Compound, Symmetry, System, lab value, Functional, Result
orthorhombic WMoGeSi3, Amm2, "(010) surface plane, 6.8 Å film", -, SCAN, density of states within about 0.2 eV of the Fermi level 0.634 states/eV per atom
rhombohedral ordered Mg0.5Zn0.5O, R-3m, "neutral V(Zn) center, under -1.5% of biaxial strain in the (0001) plane ({111} on the underlying cubic axes), 28-atom cell", Mg0.5Zn0.5O (alloy): band gap = 4.5 eV (film), LDA, computed widest gap near the Fermi level 2.881 eV; computed gap between filled and empty levels 0.000 eV
rhombohedral ordered ZnSe0.5Te0.5, R3m, -, -, PET-MAD-S 1.6+D3(BJ) (machine-learned potential), volume 25 Å³/atom
chalcopyrite BeSiAs2, I-42d, -, -, PBE, elastic constant C44 69.85 GPa; Poisson's ratio (Hill average) 0.200; longitudinal speed of sound in a polycrystal 6.186 km/s; transverse speed of sound in a polycrystal 3.790 km/s; elastic Debye temperature 463.9 K